Calculated properties

Compound & Symmetry & Method & Remark & Bulk modulus [GPa] \\
\hline
monoclinic In$_{3}$GaN$_{4}$ (indium gallium nitride) & Pm, No. 6 & GFN1-xTB (tight binding) & - & 82 \\
trigonal W$_{2}$Mo$_{2}$S$_{7}$Se & P3m1, No. 156 & GFN1-xTB (tight binding) & doubtful: it relaxed to a cell whose proportions differ from the given one's by over 8% & 58 \\
orthorhombic PdPtGeSi & Pmn2$_{1}$, No. 31 & PET-MAD-S 1.6 (machine-learned potential) & - & 146 \\
Ti2Al2CN & Imm2 & PET-MAD-S 1.6 (machine-learned potential) & - & 168 \\